Calculated properties

B3LYP gives LiAlC₂N₄ (P4₂/nnm) an atomic volume of 13.0 Å^3/atom.